Task: estimate the rev-vdW-DF2 result for MnNbS4 (space group Amm2) (+1.6% biaxial strain in the (100) plane).
Answer: lattice constant a 11.65 Å, lattice constant b 3.345 Å, lattice constant c 5.678 Å, density 4.143 g/cm³, mean distance to the nearest neighbour 2.395 Å and shortest distance from Nb to its first shell of neighbours 2.467 Å

Q: What does PBEsol give for orthorhombic NbCoCu (space group #74)?
A: The lattice constant a is 4.678 Å, the lattice constant b is 4.843 Å, the lattice constant c is 6.755 Å, the density is 9.348 g/cm³, the mean distance to the nearest neighbour is 2.498 Å and the shortest distance from Cu to its first shell of neighbours is 2.339 Å.

Q: What does PBEsol give for hexagonal NbPt6Si6 (space group #191) (10 GPa)?
A: The lattice constant a is 5.325 Å, the lattice constant c is 7.639 Å, the density is 12.67 g/cm³, the mean distance to the nearest neighbour is 2.456 Å and the mean distance from the Nb site to its 2 nearest neighbours is 2.610 Å.

Q: What does PBEsol give for NdNiPdAl3 (space group P63/mmc) (-1.5% biaxial strain in the (0001) plane)?
A: The lattice constant a is 5.276 Å, the lattice constant c is 8.231 Å, the density is 6.532 g/cm³, the mean distance to the nearest neighbour is 2.641 Å, the shortest distance from Ni to its first shell of neighbours is 2.560 Å and the longest distance from Ni to its first shell of neighbours is 2.560 Å.

Q: What does PBE give for tetragonal La2ZnTi3O10 (space group #119) (4 GPa)?
A: The lattice constant a is 3.826 Å, the lattice constant c is 26.80 Å, the density is 5.475 g/cm³, the mean distance to the nearest neighbour is 1.976 Å, the shortest distance from La to its first shell of neighbours is 2.495 Å and the longest distance from La to its first shell of neighbours is 2.899 Å.

Q: What does r2SCAN give for monoclinic Ru3Cu4Al3 (space group #6) (5 GPa)?
A: The lattice constant a is 4.880 Å, the lattice constant b is 4.105 Å, the lattice constant c is 6.434 Å, the density is 8.469 g/cm³, the mean distance to the nearest neighbour is 2.468 Å and the shortest distance from Cu to its first shell of neighbours is 2.419 Å.

Q: What does PBEsol give for monoclinic PbSi5 (space group #12)?
A: The lattice constant a is 17.54 Å, the lattice constant b is 3.990 Å, the lattice constant c is 8.002 Å, the density is 4.235 g/cm³, the mean distance to the nearest neighbour is 2.392 Å and the β of the conventional cell is 103.2 °.

Task: estimate the PBEsol result for monoclinic ordered Ba0.75Sr0.25CoO3 (space group #6) (spin polarisation off).
Answer: lattice constant a 4.723 Å, lattice constant b 5.539 Å, lattice constant c 9.552 Å, density 6.164 g/cm³ and mean distance to the nearest neighbour 2.029 Å

Q: What does PBE give for SiC (space group P3m1) (-1.5% biaxial strain in the (0001) plane)?
A: The lattice constant a is 3.048 Å, the lattice constant c is 12.70 Å, the density is 3.259 g/cm³, the mean distance to the nearest neighbour is 1.873 Å, the shortest distance from Si to its first shell of neighbours is 1.873 Å and the longest distance from Si to its first shell of neighbours is 1.899 Å.
In the lab, unstrained SiC (4H, P63mc) shows a density of 3.21 g/cm³.

Q: What does PBEsol give for cubic zirconium nitride (2.5 GPa)?
A: The lattice constant a is 4.540 Å, the density is 7.471 g/cm³, the mean distance to the nearest neighbour is 2.270 Å, the shortest distance from Zr to its first shell of neighbours is 2.270 Å, the longest distance from Zr to its first shell of neighbours is 2.270 Å and the change in volume is -0.908 %.
Measurements on ZrN (B1, Fm-3m) at ambient pressure find a density of 7.3 g/cm³ (X-ray). Measurements on ZrN (cubic, Fm-3m) at ambient pressure find a = 4.56 Å (298 K).

Q: What does PBEsol give for MgScSe2I (space group I-4m2)?
A: The lattice constant a is 4.262 Å, the lattice constant c is 15.91 Å, the density is 4.068 g/cm³ and the mean distance to the nearest neighbour is 2.649 Å.

Task: estimate the LDA result for orthorhombic cadmium antimonide (space group #61).
Answer: lattice constant a 6.388 Å, lattice constant b 8.158 Å, lattice constant c 8.469 Å, density 7.049 g/cm³, mean distance to the nearest neighbour 2.773 Å and shortest distance from Cd to its first shell of neighbours 2.773 Å
As measured, it has a = 6.47 Å (300 K, on the paper's own axes) and a density of 6.92 g/cm³ (orthorhombic).

Q: What does PBE give for trigonal ordered Hf0.25Zr0.25Ti0.5W2 (space group #156) (+1.2% (0001) biaxial strain)?
A: The lattice constant a is 5.447 Å, the lattice constant c is 8.523 Å, the density is 13.92 g/cm³, the mean distance to the nearest neighbour is 2.783 Å, the shortest distance from Hf to its first shell of neighbours is 3.114 Å and the longest distance from Hf to its first shell of neighbours is 3.323 Å.

Q: What does PBEsol give for MgSnAs2 (space group R3m) (+1.5% uniaxial strain along [11-20])?
A: The lattice constant a is 4.281 Å, the lattice constant c is 20.71 Å, the density is 4.389 g/cm³, the mean distance to the nearest neighbour is 2.585 Å, the shortest distance from Mg to its first shell of neighbours is 2.541 Å and the longest distance from Mg to its first shell of neighbours is 2.715 Å.

Task: estimate the PBE+D3(BJ) result for monoclinic SnPtS4 (space group #10).
Answer: lattice constant a 5.299 Å, lattice constant b 3.632 Å, lattice constant c 6.257 Å, density 6.096 g/cm³, mean distance to the nearest neighbour 2.430 Å and β of the conventional cell 90.78 °

Q: What does PBE give for rhombohedral IrCo3GeSi3 (space group #146)?
A: The lattice constant a is 6.445 Å, the lattice constant c is 7.998 Å, the density is 9.107 g/cm³, the mean distance to the nearest neighbour is 2.360 Å, the shortest distance from Si to its first shell of neighbours is 2.346 Å and the longest distance from Si to its first shell of neighbours is 2.961 Å.

Task: estimate the r2SCAN+D3(BJ) result for W2TiMoSe8 (space group Pmm2) (at 0.5 GPa).
Answer: lattice constant a 3.323 Å, lattice constant b 12.79 Å, lattice constant c 5.803 Å, density 7.695 g/cm³, mean distance to the nearest neighbour 2.527 Å and shortest distance from W to its first shell of neighbours 2.521 Å

Task: estimate the PBE result for rock-salt TiN (space group Fm-3m).
Answer: lattice constant a 4.247 Å, density 5.364 g/cm³ and mean distance to the nearest neighbour 2.124 Å
Experimentally, it has a = 4.24 Å (fcc, bulk) and a density of 5.4 g/cm³ (face-centred cubic, 298 K).

Task: estimate the PBEsol result for orthorhombic ordered In0.875Ga0.125As (space group #25).
Answer: lattice constant a 4.269 Å, lattice constant b 8.554 Å, lattice constant c 12.06 Å, density 5.551 g/cm³ and mean distance to the nearest neighbour 2.590 Å

Task: estimate the PBE result for monoclinic BaNiCu9P4 (space group #12).
Answer: lattice constant a 23.54 Å, lattice constant b 3.843 Å, lattice constant c 9.568 Å and β of the conventional cell 95.00 °

Task: estimate the r2SCAN result for trigonal TiMo4Cr3N8 (space group #156) (2 GPa).
Answer: lattice constant a 2.801 Å, lattice constant c 21.74 Å, density 7.865 g/cm³, mean distance to the nearest neighbour 2.089 Å, shortest distance from N to its first shell of neighbours 2.025 Å and longest distance from N to its first shell of neighbours 2.207 Å

Task: estimate the PBEsol result for orthorhombic Ba2SrTi3O9 (space group #38) (-0.8% (001) biaxial strain).
Answer: lattice constant a 3.904 Å, lattice constant b 5.562 Å, lattice constant c 16.93 Å, density 5.873 g/cm³ and strain normal to the (001) plane 0.495 %

Q: What does PBEsol give for T1-phase NaNbO3 (space group Cmcm) (-1.5% biaxial strain in the (001) plane)?
A: The lattice constant a is 7.605 Å, the lattice constant b is 7.689 Å, the lattice constant c is 7.868 Å, the density is 4.732 g/cm³, the mean distance to the nearest neighbour is 2.057 Å and the shortest distance from Na to its first shell of neighbours is 2.342 Å.
As measured, unstrained NaNbO3 (orthorhombic, Pbcm) has a density of 4.55 g/cm³.

Q: What does PBE+D3(BJ) give for monoclinic TiSn3S5Se3 (space group #6)?
A: The lattice constant a is 6.432 Å, the lattice constant b is 3.660 Å, the lattice constant c is 11.51 Å, the density is 4.910 g/cm³, the mean distance to the nearest neighbour is 2.561 Å and the β of the conventional cell is 90.79 °.